Simulation summary

MgSnP2O7 (P21/c) by r2SCAN + spin-orbit coupling => valence spin splitting 0.00 meV, valence spin splitting coefficient α 0.00 eV Å, conduction spin splitting 0.00 meV, conduction spin splitting coefficient α 0.00 eV Å
orthorhombic CsCaInO3 (Cmcm) by r2SCAN + spin-orbit coupling => valence spin splitting 0.00 meV, valence spin splitting coefficient α 0.00 eV Å, conduction spin splitting 0.00 meV, conduction spin splitting coefficient α 0.00 eV Å
orthorhombic Ba2YAlTe5 (Cmc21) by r2SCAN + spin-orbit coupling => valence spin splitting 0.00 meV, valence spin splitting coefficient α 0.06 eV Å, conduction spin splitting 0.00 meV
Y2Ti2SiO9 (C2/m) by r2SCAN + spin-orbit coupling => valence spin splitting 0.00 meV, valence spin splitting coefficient α 0.00 eV Å, conduction spin splitting 0.00 meV, conduction spin splitting coefficient α 0.00 eV Å
tetragonal BaPbBr4 (P4/mmm) by r2SCAN + spin-orbit coupling => valence spin splitting 0.00 meV, valence spin splitting coefficient α 0.00 eV Å, conduction spin splitting 0.00 meV, conduction spin splitting coefficient α 0.00 eV Å
C13H18BrNO2 (P-1) by r2SCAN + spin-orbit coupling => valence spin splitting 0.00 meV, valence spin splitting coefficient α 0.00 eV Å, conduction spin splitting 0.00 meV, conduction spin splitting coefficient α 0.00 eV Å
orthorhombic GaAsO3 (Pcca) by r2SCAN + spin-orbit coupling => valence spin splitting 0.00 meV, valence spin splitting coefficient α 0.00 eV Å, conduction spin splitting 0.00 meV, conduction spin splitting coefficient α 0.00 eV Å
Na2TeO3 (P21/c) by r2SCAN + spin-orbit coupling => valence spin splitting 0.00 meV, valence spin splitting coefficient α 0.00 eV Å, conduction spin splitting 0.00 meV, conduction spin splitting coefficient α 0.00 eV Å
Cs3KZn2Br8 (P-3m1) by r2SCAN + spin-orbit coupling => valence spin splitting 0.00 meV, valence spin splitting coefficient α 0.00 eV Å, conduction spin splitting 0.00 meV, conduction spin splitting coefficient α 0.00 eV Å
triclinic Sc(NO3)2(OH)·3H2O (P-1) by r2SCAN + spin-orbit coupling => valence spin splitting 0.00 meV, valence spin splitting coefficient α 0.00 eV Å, conduction spin splitting 0.00 meV, conduction spin splitting coefficient α 0.00 eV Å
monoclinic SnGe2S6 (C2/c) by r2SCAN + spin-orbit coupling => valence spin splitting 0.00 meV, valence spin splitting coefficient α 0.00 eV Å, conduction spin splitting 0.00 meV, conduction spin splitting coefficient α 0.00 eV Å
cubic Cs2ScInI6 (Fm-3m) by r2SCAN + spin-orbit coupling => valence spin splitting 0.00 meV, valence spin splitting coefficient α 0.00 eV Å, conduction spin splitting 0.00 meV, conduction spin splitting coefficient α 0.00 eV Å